Calculated properties

When Al$_{3}$Co$_{2}$Fe$_{4}$Si$_{3}$ in Imm2 is calculated with PBEsol, the volume is 10.6 Å³ per atom.
When Cu$_{2}$PS$_{4}$ in I-42m ((001) in-plane biaxial strain of +2.4%) is calculated with PBEsol, the density of states within about 0.2 eV of the Fermi level is 0.899 states/eV per atom, the energy relative to the unstrained cell is 1.480 meV/atom and the mean in-plane stress, positive in tension is 0.460 GPa.
When W$_{2}$Ti in I4/mmm is calculated with r²SCAN+rVV10, the volume is 15.8 Å³ per atom.
We ran HSE06 on CuGeTe in Pmn2$_{1}$ (same cell size and shape as PdGeTe) and found that its computed band gap is 0.00 eV.
We ran PBEsol on SnAu$_{2}$ in Cmc2$_{1}$ and found that its computed band gap is 0.00 eV.
We ran LDA on Cs2Cd2SPo2 in C2/m and found that its formation energy is -0.75 eV per atom.
We ran HSE06 on HgCd$_{2}$SSe$_{2}$ in P3m1 and found that its computed smallest direct gap is 0.882 eV and its hole mass (harmonic mean over directions) is 0.208 m_e.
We ran HSE06 on NaHSe in P21/m and found that its lattice constant a is 4.104 Å, its lattice constant b is 4.716 Å, its lattice constant c is 6.207 Å, its density is 2.893 g/cm³, its mean distance to the nearest neighbour is 1.887 Å and its β of the conventional cell is 100.2 °.
We ran PBEsol on ordered In0.6Ga0.2Al0.2Sb in R3m and found that its lowest optical phonon at the zone centre (negative if imaginary) is 26.57 cm⁻¹.
When Zn5STe4 in Imm2 is calculated with DSH, the computed smallest direct gap is 2.286 eV.
When La3Ti3Al2C2 in Fmmm is calculated with r2SCAN (remark: doubtful: the cell and its end members may not have kept one structure), the energy of mixing from Ti3AlC and La3AlC in the Pm-3m structure is 279.1 meV/atom.
We ran r²SCAN+SOC on KLi2F3 in Immm and found that its formation energy is -3.08 eV per atom.
When AlIn$_{3}$O$_{6}$ in P-6m2 (+1.6% [11-20] uniaxial strain) is calculated with HSE06, the computed smallest direct gap is 3.219 eV, the energy relative to the unstrained cell is 1.470 meV/atom and the uniaxial stress, positive in tension is 2.480 GPa.
When Ga$_{2}$FeMn in Fm-3m is calculated with PBEsol, the bulk modulus is 169 GPa.
When Zr$_{3}$ScO in Pm-3m is calculated with r²SCAN+rVV10, the density of states within about 0.2 eV of the Fermi level is 0.996 states/eV per atom.
We ran HSE06 on Zn$_{4}$HgSe$_{2}$Te$_{3}$ in R3m and found that its volume is 27.8 Å³ per atom.